Calculated properties

When CaS2 (calcium disulfide) [Immm] is calculated with B3PW91, the calculated smallest direct gap is 3.232 eV.
We ran mBJ on KLuO2 [R3m] and found that its calculated smallest direct gap is 6.045 eV.
When Mg4Zn4S5Se3 [P3m1] is calculated with mBJ, the calculated smallest direct gap is 3.108 eV.
When the silver copper gallium oxide AgCuGa2O4 [P-6m2] (-2.4% biaxial strain in the (0001) plane) is calculated with hybrid DFT (HSE06), the calculated smallest direct gap is 3.129 eV, the energy relative to the unstrained cell is 13.77 meV/atom and the mean in-plane stress, positive in tension is -8.365 GPa.